Simulation summary

[DFT (PBE)] Li₂ZnVO₄ (P6̄m2): formation energy = -1.99 eV/atom
[DFT (PBEsol)] Ti₅Nb (Pmm2): formation energy = 0.02 eV/atom
[PET-MAD-S 1.6 (machine-learned potential)] NaMgP (P6₃mc): formation energy = -0.61 eV/atom
[MACE-MPA-0 (machine-learned potential)] MoFePt₂ (Pmmm): formation energy = -0.24 eV/atom
[DFT-LDA] ordered Ru₃Ge₀.₅Sn₀.₅ (R3̄m) (remark: doubtful): formation energy = 0.20 eV/atom
[MACE-MPA-0+D3(BJ) (machine-learned potential)] Na₃Cl₂I (P6̄m2): formation energy = -1.80 eV/atom
[DFT (PBE)] ordered Hf₀.₅Zr₀.₅Se₂ (Pmmn): formation energy = -1.06 eV/atom
[vdW-DF-cx] Ru₂PtNiSi₈ (R3m) (remark: doubtful: it includes the strain energy of another functional's geometry): formation energy = -0.34 eV/atom
[DFT-LDA] Fe₃Co₃Pb₂C₂ (P4̄m2) (remark: doubtful: it includes the strain energy of another functional's geometry): formation energy = 0.12 eV/atom
[rev-vdW-DF2] TaMoS₄ (P6̄m2): formation energy = -1.19 eV/atom
[PET-OMat-S (machine-learned potential)] FeCo₆Pt (P4/mmm): formation energy = -0.01 eV/atom
[DFT (PBEsol)] ordered Sn₀.₅Ge₀.₅Se (P4/mmm): formation energy = -0.31 eV/atom